Calculated properties

* zinc blende AlN with Be on 4.17% of the cation sites and O on 4.17% of the anion sites, stress-free, one quasi-random Al46Be2N46O2 cell: r2SCAN+rVV10 effective CN of Al 4.0, mean bond length around Al 1.885 angstrom, effective CN of Be 3.0, mean bond length around Be 1.726 angstrom, effective CN of N 4.0, mean bond length around N 1.879 angstrom